formula & case & method & remark & result \\
\hline
bare W(110) & reaction HfI4 → HfI4* (between the inhibitors) at a full inhibitor layer of pyridine (bound by pyridine → C5H4N* + ½ H2; 4.7 per nm²), less one molecule per cell,, 1.48 nm² cell, gas at 10 Pa & transition-state theory on r2SCAN+rVV10 & not checked against measurements; from a constrained structure, not a true saddle; the inhibitors move aside, over an unknown barrier; the top may be a constrained point on the way into the layer; with estimated vibrations & lg(r$_{net}$ / s⁻¹) per site, competing pathways excluded, T = 150 °C 4.0; lg(r$_{net}$ / s⁻¹) per site, competing pathways excluded, T = 250 °C 3.9; lg(r$_{net}$ / s⁻¹) per site, competing pathways excluded, T = 350 °C 3.9 \\
a-Si$_{3}$N$_{4}$ slab terminated by NH$_{2}$ (4.3 nm⁻²) and NH (4.3 nm⁻²) & reaction C5H9O2* + H2O → tBuCOOH + OH* at a full inhibitor layer of pivalic acid (bound by tBuCOOH + NH2* → C5H9O2* + NH3; 3.4 per nm²), 1.16 nm² surface unit cell, gas-phase pressure of 10 Pa & transition-state theory on HSE06-D3(BJ)//r2SCAN+rVV10 & r2SCAN+rVV10 missed its lab check on layers' densities and losses; a higher saddle may lie on the way; its edge-sharing tetrahedra may be unusually reactive; one patch of a glass that a learned potential made; the loss may only thin the layer; the slab has a lower form & lg(r$_{net}$ / s⁻¹) per site, competing pathways excluded, T = 150 °C -9.5; lg(r$_{net}$ / s⁻¹) per site, competing pathways excluded, T = 250 °C -7.7; lg(r$_{net}$ / s⁻¹) per site, competing pathways excluded, T = 350 °C -6.6; lg(r$_{net}$ / s⁻¹) per site, competing pathways excluded, T = 450 °C -5.7 \\
a-SiO$_{2}$ with a surface OH coverage of 4.1 per nm² & reaction O-H* + AlMe2(OiPr) → O-AlMe(OiPr)* + CH4 (AlMe2(OiPr) = isopropoxodimethylaluminium) at a full inhibitor layer of (dimethylamino)trimethylsilane (bound by SiMe3(NMe2) + H* → SiC3H9* + C2H7N; 2.8 per nm²), 1.45 nm² surface unit cell, gas-phase pressure of 10 Pa & transition-state theory on ωB97M-V//r2SCAN+rVV10 & not checked against measurements; one patch of a glass that a learned potential made; the slab has a lower form; with estimated vibrations & lg(r$_{net}$ / s⁻¹) per site, competing pathways excluded, T = 150 °C -6.2; lg(r$_{net}$ / s⁻¹) per site, competing pathways excluded, T = 250 °C -5.8; lg(r$_{net}$ / s⁻¹) per site, competing pathways excluded, T = 350 °C -5.5 \\
clean (0001) surface of ruthenium & reaction HfCl4 → HfCl3* + Cl* at a full inhibitor layer of trichloro(propyl)silane (bound by Si(nPr)Cl3 → SiC3H7Cl* + 2 Cl*; 1.3 per nm²), 1.57 nm² surface unit cell, gas-phase pressure of 10 Pa & transition-state theory on rev-vdW-DF2//r2SCAN+rVV10 & not checked against measurements; a higher saddle may lie on the way; the inhibitors move aside, over an unknown barrier; the product can fall back, so it assumes a further step that takes 1 s; with estimated vibrations & lg(r$_{net}$ / s⁻¹) per site, competing pathways excluded, T = 150 °C 4.1; lg(r$_{net}$ / s⁻¹) per site, competing pathways excluded, T = 250 °C 3.8; lg(r$_{net}$ / s⁻¹) per site, competing pathways excluded, T = 350 °C 3.5 \\
a-Al$_{2}$O$_{3}$ with a surface OH coverage of 7.2 per nm² & reaction PH2(tBu) → C4H10P* + H* (by P-H scission, with the H going to the surface's O; PH2(tBu) = (tert-butyl)phosphine), 1.11 nm² surface unit cell, gas-phase pressure of 10 Pa & transition-state theory on HSE06-D3(BJ)//r2SCAN+rVV10 & r2SCAN+rVV10 missed its lab check on sticking probabilities; a lower path may exist; one patch of a glass that a learned potential made; the product can fall back, so it assumes a further step that takes 1 s; the slab has a lower form & lg(r$_{net}$ / s⁻¹) per site, competing pathways excluded, T = 150 °C -16.2; lg(r$_{net}$ / s⁻¹) per site, competing pathways excluded, T = 250 °C -15.7; lg(r$_{net}$ / s⁻¹) per site, competing pathways excluded, T = 350 °C -15.3; lg(r$_{net}$ / s⁻¹) per site, competing pathways excluded, T = 450 °C -15.0 \\
a-HfO$_{2}$ with a surface OH coverage of 6.7 per nm² & reaction C6H12BO3* + H* → C6H13BO3 at a full inhibitor layer of pinacolborane (bound by HBpin + H* → BC6H12O2* + H2; 3.3 per nm²), simulation cell cross-section 1.19 nm² & transition-state theory on r2SCAN+rVV10 & this method missed its lab check on layers' densities and losses; one patch of a glass that a learned potential made; the loss may only thin the layer & lg(r$_{net}$ / s⁻¹) per site, competing pathways excluded, T = 150 °C -7.2; lg(r$_{net}$ / s⁻¹) per site, competing pathways excluded, T = 250 °C -2.3; lg(r$_{net}$ / s⁻¹) per site, competing pathways excluded, T = 350 °C 0.9; lg(r$_{net}$ / s⁻¹) per site, competing pathways excluded, T = 450 °C 3.3 \\